Calculated properties

formula; space group; case; method; remark; result
MoSeTe; #164; 2D slab, 1 ML; RPBE; doubtful; electron effective mass 0.68 m_e
Nb2C; -; (10-10) film, about 8 Å thick; r2SCAN meta-GGA; -; density of states within about 0.2 eV of the Fermi energy 0.744 states/eV per atom
Al₂NiTi₃ZrHf₂; #6; -; SCAN; -; density of states within about 0.4 eV of the Fermi energy 0.968 states/eV per atom
CsLiTeO4; I-4; (100) surface, 15.1 Å film; GGA-PBE; -; E_vac − E_VBM 6.74 eV
Ga₄CaBaP₄ (11-20) surface; #164; 7.9 Å thin film; r2SCAN meta-GGA; -; CBM depth below vacuum 3.08 eV
Ga₆P₅As; #156; neutral P-site vacancy (site 3 of 5), periodic cell with 48 atoms; GGA-PBEsol; doubtful: the moment doesn't fit the electron count, so bands are partly filled on this k-mesh; "M_tot per cell 0.556 Bohr magnetons; maximum local spin moment 0.030 Bohr magnetons"
GaAlSb2; P-4m2; -; GGA-PBE; -; volume per atom 30.1 Å³ per atom
Ni₃Co₃Fe₂; #47; -; PET-OMat-S (machine-learned potential); -; "Hill shear modulus 88.02 GPa; VRH-averaged elastic modulus E 227.2 GPa"
Ag4PdCuSn2; Pm; Zn substituting for Pd, 1 in 4; WC; -; density of states within about 0.4 eV of the Fermi energy 0.285 states/eV per atom
ZnHgTe₂; #186; substitutional P impurity at the Te site (next to 1 Hg and 3 Zn), 25% P-doped; r2SCAN meta-GGA; -; "a-axis lattice constant 4.210 angstrom; cell length c 15.02 angstrom; ⟨d⟩ from the doped site to its 4 NNs 2.452 angstrom; volume change per atom -9.787 %"
Cs4PdPtC4; P-3m1; Co substituting for Pd, 1 in 4; HSE06 hybrid DFT; doubtful: the cells may be in different spin or electronic states, so their differences needn't come from the stated change; maximum local spin moment 1.921 Bohr magnetons
A15 V3Si; Pm-3n; Fe substituting for V, 1 in 24; r2SCAN meta-GGA; -; "a-axis lattice constant 4.660 angstrom; ⟨d⟩ from the doped site to its 14 NNs 2.695 angstrom; volume change per atom -1.160 %"
ScSbSTe2; Cm; sheet, 1 layer; PBE+D3(BJ); doubtful; E_vac − E_VBM 5.00 eV
MoWTe₄; #31; -; r2SCAN+D3(BJ); -; "a-axis lattice constant 3.494 angstrom; lattice constant b 6.292 angstrom; cell length c 14.17 angstrom; ρ 8.425 g/cc; mean NN distance 2.738 angstrom; average spacing between adjacent layers 7.083 angstrom"
Ga₃InS₆; #146; neutral interstitial In, periodic cell with 30 atoms; GGA-PBEsol; doubtful; "M_tot per cell 0.001 Bohr magnetons; maximum local spin moment 0.000 Bohr magnetons"
GeCu₂O₄ (101) surface; #121; 4.1 Å thin film; BLYP; -; E_vac − E_VBM 6.85 eV